Computed values

| crystal | space group | case | functional | remark | result |
|---|---|---|---|---|---|
| CH2 on the (211) surface of iridium precovered with 8.2 CH3 species per nm² | - | A = 1.09 nm² | rev-vdW-DF2 | the layer rearranges into a higher form than its reference, and a lower one may exist | net atoms-in-molecules (AIM) charge of the adsorbate -0.26 e; ΔWF on adsorption -0.15 eV; largest harmonic frequency of the adsorbed species 2981 1/cm |
| Be on Ni's site in amorphous Ni60Nb40 | - | mean over sites | PBEsol on r2SCAN geometries | not checked against measurements; a learned potential made the glass; only 2 sites gave a value | substitutional formation energy referenced to bulk Be and bulk Ni 0.07 eV |
| a shorted capacitor of wurtzite Al0.67Sc0.33N (0001) between Al(111) electrodes | - | 8 cation planes thick, ordered alloy with zigzag chains of the rarer cation, fcc Al strained to fit the film, abrupt single-domain model, polarized from bottom to top, with one N moved from the film's outermost layer into the electrode at the top interface, one per 55 Å², neutral cell, planes counted from the interface that the polarization points away from | r2SCAN+rVV10 | not checked against measurements; an electrode reconstructed | polar cation–anion off-centring along the film normal in cation layer 1 0.48 Å; polar cation–anion off-centring along the film normal in cation layer 2 0.50 Å; polar cation–anion off-centring along the film normal in cation layer 3 0.51 Å; polar cation–anion off-centring along the film normal in cation layer 4 0.50 Å; polar cation–anion off-centring along the film normal in cation layer 5 0.50 Å; polar cation–anion off-centring along the film normal in cation layer 6 0.50 Å |
| 4H-carborundum | P63mc, No. 186 | Y on the C site, 4H, Y_C(k), q = +3, Y atom relaxed off-site, akin to an Y_i–vacancy complex | PBEsol (partly with r2SCAN force constants) + T-matrix | not checked against measurements; the defect's scattering is probably a little low; a charged defect's resonance can depend on the cell's size; from a small supercell, whose images affect the defect strongly; sensitive to a small gap between the defect's levels | frequency of the lowest phonon-scattering resonance, sharp or broad, determined from scattering phase shifts 3.4 THz |
| wurtzite zinc monoxide | P63mc, No. 186 | In on the Zn site next to a vacancy on the O sublattice, net spin moment: 0 μB for charge +3, 1 μB for charge +2, metastable defect configuration for charge +3 | HISS | one charge is never the lowest (negative U); the pair isn't bound at some charges; one vibration describes it poorly; such barriers missed their lab check, and real ones can be far lower | Marcus activation energy for electron capture by the defect in charge state +3 0.21 eV; E_b,p (classical, CC diagram, q = +2 before capture) 0.01 eV; activation barrier for capture of a hole at charge +2, Marcus model 0.02 eV |
| α-Al2O3 | R-3c | Cl on O's site next to Zn on Al's site, charge +1, spin 1/2, about C1 symmetry, nucleus: Zn with 3 O at 1.84 to 1.90 Å and 1 Cl at 2.41 Å, part of the defect, 2.77 Å from the atom with the most spin | hybrid DFT (HSE06) | the isotropic part lacks core polarization | isotropic hyperfine coupling constant of ⁶⁷Zn -2.94 MHz; Zn-67 anisotropic HFCC A_dip (A∥ = A_iso + 2A_dip) 0.59 MHz |
| Pd(111) (clean surface) | - | adsorbed product of the step MoCl5 → MoCl4* + Cl*, surface concentration Γ = 0.95 nm⁻² | r2SCAN on r2SCAN+rVV10 geometries | may be in another magnetic state; the product may have lower forms | WF after adsorption 5.45 eV |
| Sc/Cl co-substituted anatase TiO2 with 1 Sc on the Ti sublattice and 1 Cl on the O sublattice per 16 f.u. | - | min-energy config. found, stress = 0, SG Pm | DD-PBE0 on r2SCAN+rVV10 geometries | not checked against measurements | calculated E_g 3.61 eV |
| amorphous 2:1:1 indium-gallium-zinc oxide | - | In atom (with a share of the trapped electrons; neighbours O at 2.17, 2.18, 2.20, 2.37 and 2.37 Å; nearest metal In at 2.86 Å; 2.74 Å from the defect) at interstitial H (charge -1; as a hydroxyl; nearest metals Zn at 2.6 Å, Ga at 2.7 Å, In at 2.7 Å, In at 2.7 Å and Zn at 3.1 Å) | LAK ΔSCF on r2SCAN geometries | not checked against measurements; a learned potential made the glass; it may ionize in a larger cell; metals trap two of the electrons, and in HSE06 such forms are almost never as stable as charge +1; without the cell's charged background, about 0.2 eV higher per unit of positive charge | ΔBE(In 3d) relative to the In mean in the defect-free film -0.33 eV |
| third intermediate in the aqueous cleavage of the Si-N bond of Si(NH2)(OH)2-NH2 (a cluster model of silicon nitride) by HF with H3PO4 | - | 3 further explicit waters, etchant at 1 mol/L, its parts already together, associative path; at this point: adduct | B3LYP-D4/C-PCM | - | Si-N bond distance (bond to the leaving group) 1.945 Å; new-bond length d(Si–F) 1.635 Å; bond angle between the newly attached and departing groups 87 ° |
| single interstitial In atom in a-Ru72B28 | - | geometry-optimized from the largest cavities, site average | RPBE on r2SCAN geometries | not checked against measurements; a learned potential made the glass | solution energy relative to bulk In 1.67 eV |
| pre-reactive complex for gas-phase ligand exchange between SiBr(CH3)3 and Al(CH3)3 to form Si(CH3)4 and Al(CH3)2Br | - | multiplicity: singlet | PBE0-D3(BJ)//ωB97X-D3(BJ) | not checked against measurements | ΔH_298 with respect to the isolated reactants -37.7 kJ/mol |
| an O vacancy with added H near the interface of SiO2 on the polar faces of GaN | - | 5.8 Å into the amorphous SiO2 from interface 1, the Ga face, (0001), of GaN against SiO2 | TASK | one site in one model; a metastable level in HSE06; the same calculation in HSE06 missed its lab check | trap energy E_T − E_V for the 0/-1 transition, with respect to the GaN valence band 2.39 eV |
| bare tetragonal SrTiO3(001), SrO-ended | - | ordered monolayer of the phosphonic acid C10H6F17O3P (R-PO(OH)2 → RPO3H* + H*, R = 1H,1H,2H,2H-perfluorodecyl, H* on a surface anion), molecules packed at 3.3 per nm², 1 to a cell | optB88-vdW on rev-vdW-DF2 geometries | this kind of calculation missed its lab check; such changes were mostly too negative; protons moved, so the layer isn't quite the equation's product; includes a rearrangement of the surface | WF shift vs. uncoated substrate (flat-band vacuum-level step) 3.06 eV |
| (3NH2 + NH3)/AlN(0001) with one adsorbate on each top-layer Al | - | O atom (in CO2; bonded to C, and to Al of the surface) of reacted CO2 (turned into CH2NO2 (with NH2 from the slab, on Al)), surface concentration Γ = 1.00 nm⁻² | HSE06 ΔSCF on r2SCAN+rVV10 geometries | not checked against measurements; the slab has an unscreened polarization field; other products may be lower | O 1s binding energy minus that of O bonded to C in gaseous CO2 -5.35 eV |
| a-InGaZnO4 | - | Ga atom (bonded to 4 O; 3.91 Å from the defect) at an O vacancy holding one H (charge -1; as H on metal; the missing O was bonded to 2 In and 2 Zn; nearest metals Zn at 1.8 Å, Zn at 2.0 Å, In at 2.1 Å, In at 2.6 Å and Zn at 3.8 Å) | HSE06 on r2SCAN geometries | such values missed their lab check; a learned potential made the glass; it may ionize in a larger cell; metals trap two of the electrons, and in HSE06 such forms are almost never as stable as charge +1 | gallium-71 quadrupolar coupling C_Q -12.5 MHz |
| hydroxylated monoclinic HfO2(-111), with 2.3 terminal OH and 2.3 bridging OH per nm² | - | C atom (in a molecule with no bond to the surface; bonded to 2 H and 2 C; one of 2 alike) of intact adsorbed Ru(EtCp)2, coverage 0.76 per nm² | r2SCAN on r2SCAN+rVV10 geometries | - | ground-state Bader charge of C 0.11 e; net Bader charge of the core-ionized carbon atom, core-hole charge included -1.07 e; extra electrons in the adsorbate's Bader volumes with the core hole relative to the ground state (overestimate of charge transfer) 0.07; initial-state C 1s CLS range over like atoms (max − min) 0.07 eV |
| Al(CH3CH(CH2)CH3)(dmap) adsorbed on Al/Cu-terminated θ-CuAl2(101) | - | dmap: 1-dimethylamino-2-propoxide | rev-vdW-DF2 | this method missed its lab check | ΔE_form, energy zero set by solid Al and CH4, H2O, NH3 and H2 gases 3.93 eV |
| reaction SiH(CH3)2(N(CH3)2)(g) + H2(g) → SiH2(CH3)(N(CH3)2)(g) + CH4(g) | - | - | r2SCAN-D4//ωB97X-D3(BJ) | - | ΔH of reaction at 298 K -8.1 kJ/mol |
| densified amorphous SiO2 | - | reaction Si-O + HCl → Si-Cl + H-O of one molecule with one Si-O bond, at one 1.62 Å bond picked as typical, with the attacked Si bonded to 4 O, and the leaving O to 2 Si at an angle of 137° to the bond | r2SCAN on r2SCAN+rVV10 geometries | the same calculation in r2SCAN+rVV10 missed its lab check on reaction energies; the glass is a bond-switching model | energy of reaction from the separated gas molecule and glass, negative when energetically favored 2.25 eV |
| product complex for the gas-phase ligand-exchange reaction RhCl(CO)2 + Ga(CH3)3 → Rh(CH3)(CO)2 + Ga(CH3)2Cl | - | multiplicity: singlet | PW6B95-D3(BJ)//ωB97X-D3(BJ) | not checked against measurements | ΔH_298 with respect to the isolated reactants -144.9 kJ/mol |
| monoclinic gallium sesquioxide | - | Mo on the Ga site, Ga site with 6 O ligands, mean bond length 2.00 Å, net spin moment 1 μB when the charge is +2 and 2 μB when it is +1 | HISS | the carrier changes its orbital on the way; from an extrapolated curve; such barriers missed their lab check, and real ones can be far lower | E_b,n (classical, CC diagram, q = +2 before capture) 0.80 eV |
| amorphous Ga-Zn oxide (Ga:Zn = 2:1) | - | O atom (neighbours Ga at 1.82 Å (which has 4 O), Ga at 1.94 Å (4 O), Ga at 1.95 Å (4 O); 1.69 Å from the defect) at an O vacancy (charge +2; the missing O was bonded to 2 Ga and 1 Zn; nearest metals Ga at 1.9 Å, Ga at 2.1 Å, Zn at 2.5 Å, Ga at 3.4 Å and Ga at 3.5 Å) | HSE06 ΔSCF on r2SCAN geometries | not checked against measurements; a learned potential made the glass; without the cell's charged background, about 0.2 eV higher per unit of positive charge | ΔBE(O 1s) relative to the O mean in the defect-free film 1.32 eV |
| zinc-blende AlAs | F-43m | vacancy of Al next to interstitial H, charge -2, C3v symmetry | HSE06 at r2SCAN's lattice | - | H-As bond distance at the defect in the 64-site cell with one k-point 1.511 Å |
| bixbyite In2O3 | Ia-3 | Sn on In's site next to a vacancy of In, on the In site with 6 O neighbours at a mean 2.18 Å and the In site with 6 O neighbours at a mean 2.19 Å, net spin 2 μB at charge +2 and 1 μB at charge +1 | hybrid DFT (HSE06) | the host also self-traps holes; such energies were too low in their lab check | vertical optical transition energy for hole ionization at q = +2 1.68 eV |
| zinc-blende gallium monophosphide | F-43m, No. 216 | Au on the Ga site, charge state +1, total spin 3/2, approximate point group Td (-43m) | r2SCAN on HSE06 geometries | the ground state is unsure | total spin population on the Au atoms 0.47 electrons; total spin population on the Ga atoms 0.28 electrons; total spin population on the P atoms 2.25 electrons |
| Ru(CH3CH(CH2)CH3)F4 on Al/Ru-terminated RuAl(110) | - | - | RPBE//rev-vdW-DF2 | the same calculation in rev-vdW-DF2 missed its lab check; some starts fell apart, so it may be short-lived | ΔE_form (ref. Ru(s), CH4(g), HF(g), H2(g)) 3.39 eV |
| the reaction Ru(cymene)(chd)* → Ru(cyclo[C(C(CH3)2)CHCHC(CH3)CHCH])(chd)* + H* on Ru(0001) precovered with 5.7 CO per nm² | - | 1.59 nm² cell, chd: 1,3-cyclohexadiene, cymene: p-cymene | rev-vdW-DF2 | this method missed its lab check on clean surfaces' barriers | activation barrier relative to the adsorbed reactant 0.43 eV; TS energy shift, covered minus clean surface, gas-referenced -0.05 eV |
| Mo(110) (clean surface) | - | C atom (in C8H20N2Si; bonded to 3 H and C; 4.0 Å above the adsorbate-free surface's top heavy atom; one of 2 alike) of reacted SiH2(NEt2)2 (split into C8H21N2Si (on Mo) and H (on Mo)), surface concentration Γ = 0.65 nm⁻² | PBEsol ΔSCF on r2SCAN+rVV10 geometries | its lab check passed, but had no case like this; other products may be lower | binding energy of the C 1s photoemission line (zero at the Fermi level, calibrated using one measured line) 284.60 eV |
| CH2CHCCH* on Al-terminated NiAl(100) | - | - | rev-vdW-DF2 | this method missed its lab check on binding energies | ΔG_ads (harmonic approximation, 200 °C, 10 Pa) -2.37 eV; ΔG_ads (harmonic approximation, 300 °C, 10 Pa) -2.06 eV; ΔG_ads (harmonic approximation, 400 °C, 10 Pa) -1.76 eV |
| rutile germanium(IV) oxide | - | Hg on the Ge site, charge +1, spin 1/2, about D2h symmetry, nucleus: Ge with 6 O at 1.84 to 1.92 Å, 2.96 Å from the atom with the most spin, mean of 2 alike | hybrid DFT (HSE06) | the isotropic part lacks core polarization | ⁷³Ge Fermi contact hyperfine interaction 2.43 MHz; ⁷³Ge anisotropic hf coupling A_aniso (A∥ = A_iso + 2A_aniso) -0.04 MHz |
| (10-14) surface of NiCl2 | - | ligand transfer Cl* + HBr → Br* + HCl, which hands Br to a top Ni atom (originally bonded to 5 Cl), cell area 1.44 nm² | r2SCAN+rVV10 | - | zero-point correction to the adsorption energy before reaction 0.04 eV; zero-point vibrational energy correction to the overall reaction energy, separated reactants to separated products 0.01 eV |